Computed values

crystal	symmetry	case	theory	m_e* [mₑ]
LuScO3 (lutetium scandate)	#156	-	DFT-LDA	1.00
Y2O3 (yttria)	#167	ε_biax = +1.5% in the (0001) plane, all other strains zero	GLLB-SC	0.49